CaZnAl (Imm2)
functional: r²SCAN
number of 3d electrons per zinc atom in filled states: 10
Zn 3d-band center vs. EF (occupied states): -7.39 eV
number of 3p electrons per aluminum atom in filled states: 3.3
Al 3p-band center vs. EF (occupied states): -2.11 eV

Ag₅(BF₄)₂F₄ (P1̄, #2)
functional: r²SCAN
number of 4d electrons per silver atom in filled states: 9.8
occupied Ag 4d band center relative to the valence band maximum: -1.17 eV
number of 2p electrons per boron atom in filled states: 0.8
occupied B 2p band center relative to the valence band maximum: -7.40 eV
number of 2p electrons per fluorine atom in filled states: 5.6
occupied F 2p band center relative to the valence band maximum: -4.64 eV